SiCl₄ on an otherwise clean Ir(111) surface, coverage 0.98 × 10¹⁴ cm⁻², molecular state / r2SCAN+rVV10 (remark: this method missed its lab check; at best metastable, as a reacted form is lower in r2SCAN+rVV10) / binding energy to the surface (negative if bound): -1.07 eV
bare (110)-oriented tungsten surface, O atom (in OH; bonded to H, and to 2 W of the surface) of reacted MeSO3H (split into CH3O2S (on W) and OH (on W)), adsorbed at an areal density of 0.88/nm² / r2SCAN ΔSCF on r2SCAN+rVV10 geometries (remark: its lab check passed, but had no case like this; other products may be lower) / binding energy Eb of the oxygen 1s level with respect to the Fermi energy after calibration to one experimental line: 531.52 eV